Calculated properties

| Compound | Symmetry | Functional | Remark | Result | experiment |
|---|---|---|---|---|---|
| Li3TiSbO6 | C2 | r²SCAN | - | formation energy -2.35 eV atom⁻¹ | - |
| A15 Mo3Si | Pm-3n | PBEsol with the coupling to phonons | - | Sommerfeld coefficient 5.87 mJ/(mol K²) | - |
| Pb5I2F8 | R3m | r²SCAN+rVV10 | - | V/N 19.9 Å³/atom | - |
| cadmium tin selenide Cd2SnSe4 | P-42m | DD-RSH-CAM with spin-orbit coupling | - | calculated band-gap energy 1.91 eV | - |
| potassium niobium selenide K3NbSe4 | Pnma | r²SCAN+rVV10 | - | formation energy -1.31 eV atom⁻¹ | - |
| Li2ZnGeS4 | Pmn21 | r²SCAN with independent particles and HSE06's gap, where absorption reaches 1 per μm | - | absorption onset (α = 1 μm⁻¹) 3.53 eV | - |
| BaSn2 | P-3m1 | r²SCAN+rVV10 | only rough, in a semimetal | intermediate-to-maximum principal plasma frequency ratio 1 | - |
| indium bromide InBr | Fm-3m | HSE06+D3 | - | formation energy -0.65 eV atom⁻¹ | InBr (Cmcm): formation enthalpy -175.3 kJ/mol, or -0.9084 eV/atom (298.15 K) |
| Y4CS3 | I4/mmm | r²SCAN | - | electron-phonon resistivity at 300 K 26.2 μΩ·cm | - |
| LaH4 | I4/mmm | r²SCAN+rVV10, from the Fermi surface | - | directionally averaged Drude plasma energy 4.91 eV | - |
| CaSeO2 | P-1 | optB86b-vdW | - | V/N 15.9 Å³/atom | - |
| potassium strontium tantalum oxide KSr3TaO6 | R-3c | r²SCAN | - | V/N 15.3 Å³/atom | - |
| lithium rhodium fluoride LiRhF4 | P21/c | HSE06 | - | calculated band-gap energy 3.14 eV | - |
| ordered RbSb0.5P0.5 | P212121 | r²SCAN+rVV10 | - | calculated density 3.76 g/cm3; decomposition energy ΔEd (compound minus competing phases) 38 meV per atom; cohesive energy (E_coh) 2.53 eV atom⁻¹ | - |
| cesium platinum phosphide Cs2PtP2 | Cmcm | r²SCAN+rVV10 | - | calculated density 5.57 g/cm3; decomposition energy ΔEd (compound minus competing phases) -17 meV per atom; cohesive energy (E_coh) 3.64 eV atom⁻¹ | - |
| Ga2I3 | R-3 | r²SCAN+rVV10 | - | magnetic moment per atom 0.00 Bohr magnetons per atom | - |